DFT results

Q: What does HSE06 give for Cr2LaSi2C (space group P4/mmm, no. 123) (-0.5% strain applied along the [001] axis)?
A: The lowest optical phonon frequency at Γ (imaginary shown as negative) is 170.4 cm⁻¹.

Q: What does SevenNet-l3i5 (machine-learned potential) give for CuRh2Nb (space group Fm-3m, no. 225)?
A: The lowest optical phonon frequency at Γ (imaginary shown as negative) is 116.0 cm⁻¹.

Task: estimate the HSE06 result for L12 Pd3Fe (+4.5% (110) biaxial strain, out-of-plane dimension fixed).
Answer: lowest optical phonon frequency at Γ (imaginary shown as negative) 74.98 cm⁻¹

Task: estimate the PBEsol result for CoCu7 (space group Fm-3m) (remark: not the ground state).
Answer: lowest optical phonon frequency at Γ (imaginary shown as negative) 126.0 cm⁻¹

Task: estimate the r2SCAN result for In2Hf2N (space group R-3m, no. 166) (under 4 GPa).
Answer: lowest optical phonon frequency at Γ (imaginary shown as negative) 58.26 cm⁻¹

Task: estimate the r2SCAN+rVV10 result for TiHfSe2Te2 (space group P3m1, no. 156) (+1% biaxial strain parallel to (0001)).
Answer: lowest optical phonon frequency at Γ (imaginary shown as negative) 22.17 cm⁻¹

Task: estimate the SevenNet-l3i5 (machine-learned potential) result for Y5SbP4 (space group Immm).
Answer: lowest optical phonon frequency at Γ (imaginary shown as negative) 63.60 cm⁻¹

Task: estimate the PET-OMat-S (machine-learned potential) result for chalcopyrite zinc tin phosphide.
Answer: lowest optical phonon frequency at Γ (imaginary shown as negative) 81.40 cm⁻¹

Task: estimate the rVV10 result for TaHf2Se3Te3 (space group P3m1, no. 156) (-4.5% (0001) biaxial strain, out-of-plane dimension fixed).
Answer: lowest optical phonon frequency at Γ (imaginary shown as negative) 22.07 cm⁻¹

Q: What does HSE06 give for Hg4CdMg2S7 (space group R3m, no. 160)?
A: The lowest optical phonon frequency at Γ (imaginary shown as negative) is 18.74 cm⁻¹.

Q: What does HSE06 give for Ba2Ni2In (space group R-3m)?
A: The lowest optical phonon frequency at Γ (imaginary shown as negative) is 36.22 cm⁻¹.

Task: estimate the PBEsol result for LaLiOSe (space group P4/nmm).
Answer: lowest optical phonon frequency at Γ (imaginary shown as negative) 72.48 cm⁻¹, ⟨ε_∞⟩ 5.746, orientationally averaged refractive index in the long-wavelength limit 2.397 and n_e − n_o -0.081

Task: estimate the PBEsol result for KSrRhH6 (space group F-43m) (+2% biaxial strain in the (110) plane).
Answer: lowest optical phonon frequency at Γ (imaginary shown as negative) 109.6 cm⁻¹, ⟨ε_∞⟩ 3.685 and orientationally averaged refractive index in the long-wavelength limit 1.920

Q: What does r2SCAN give for CdLa2 (space group Cmcm)?
A: The lowest optical phonon frequency at Γ (imaginary shown as negative) is 11.27 cm⁻¹.

Q: What does PBEsol give for Mn2ZrAs2 (space group I4/mmm, no. 139)?
A: The lowest optical phonon frequency at Γ (imaginary shown as negative) is 114.0 cm⁻¹.

Q: What does PET-OMat-S (machine-learned potential) give for HgMn3Se2Te2 (space group P3m1, no. 156) (remark: not the ground state)?
A: The lowest optical phonon frequency at Γ (imaginary shown as negative) is 21.23 cm⁻¹.

Q: What does SevenNet-0 (machine-learned potential) give for InNi2Ag (space group P6_3/mmc, no. 194)?
A: The lowest optical phonon frequency at Γ (imaginary shown as negative) is 33.10 cm⁻¹.

Q: What does PET-MAD-S 1.6 (machine-learned potential) give for SnZn3Se2STe (space group Cm)?
A: The lowest optical phonon frequency at Γ (imaginary shown as negative) is 59.50 cm⁻¹.

Q: What does HISS+SOC give for InTa3 (space group P4/mmm, no. 123) (+2.4% biaxial strain parallel to (100))?
A: The lowest optical phonon frequency at Γ (imaginary shown as negative) is 107.5 cm⁻¹.

Task: estimate the LDA result for B2 CoGa (space group Pm-3m) (+3% biaxial strain in the (111) plane).
Answer: lowest optical phonon frequency at Γ (imaginary shown as negative) 206.1 cm⁻¹

Task: estimate the HSE06 result for MgLaYAl (space group F-43m).
Answer: lowest optical phonon frequency at Γ (imaginary shown as negative) 141.1 cm⁻¹

Q: What does PBEsol give for AgSrSCl (space group P4/nmm, no. 129)?
A: The lowest optical phonon frequency at Γ (imaginary shown as negative) is 45.34 cm⁻¹.

Task: estimate the HSE06 result for NiRh2YB (space group P4/mmm, no. 123).
Answer: lowest optical phonon frequency at Γ (imaginary shown as negative) 111.4 cm⁻¹

Task: estimate the PBEsol result for YRhInAl4 (space group P4/mmm).
Answer: lowest optical phonon frequency at Γ (imaginary shown as negative) 108.5 cm⁻¹, phonon contribution to the basal-plane electrical resistivity at room temperature 9.808 uOhm cm, e-ph resistivity at room temperature (I ∥ c) 20.81 uOhm cm, EPC constant λ 0.225 and electron mean free path at room temperature 15.51 nm

Q: What does HSE06 give for brookite TiO2 (space group Pbca)?
A: The lowest optical phonon frequency at Γ (imaginary shown as negative) is 123.8 cm⁻¹.

Q: What does r2SCAN give for Sc4Ga3Si5 (space group Cm)?
A: The lowest optical phonon frequency at Γ (imaginary shown as negative) is 87.86 cm⁻¹.

Q: What does PBEsol give for MgCaBa (space group I4mm, no. 107) (+2% biaxial strain parallel to (110))?
A: The lowest optical phonon frequency at Γ (imaginary shown as negative) is 84.16 cm⁻¹.

Task: estimate the PET-MAD-S 1.6 (machine-learned potential) result for fergusonite lutetium niobate (space group C2/c, no. 15) (+2% biaxial strain parallel to (001)).
Answer: lowest optical phonon frequency at Γ (imaginary shown as negative) 98.75 cm⁻¹

Task: estimate the PBEsol result for PbCaLi2Br6 (space group R3, no. 146).
Answer: lowest optical phonon frequency at Γ (imaginary shown as negative) 50.19 cm⁻¹, ⟨ε_∞⟩ 4.030, orientationally averaged refractive index in the long-wavelength limit 2.007 and n_e − n_o -0.028

Q: What does PET-OMAD-S (machine-learned potential) give for Ga3Pt3Zr2Hf (space group Amm2, no. 38)?
A: The lowest optical phonon frequency at Γ (imaginary shown as negative) is 90.29 cm⁻¹.

Q: What does PBEsol give for Cu4SSeTe2 (space group P3m1)?
A: The lowest optical phonon frequency at Γ (imaginary shown as negative) is 32.35 cm⁻¹.

Q: What does HSE06 give for Ge3Si3C2 (space group Pmm2) (at 3 GPa)?
A: The lowest optical phonon frequency at Γ (imaginary shown as negative) is 90.07 cm⁻¹.